Compound	Symmetry	Method	Magnetization M [Bohr magnetons per atom]
C6 Mg1 N6 O6 Sr2	R$\bar{3}$, no. 148	HSE06	0.00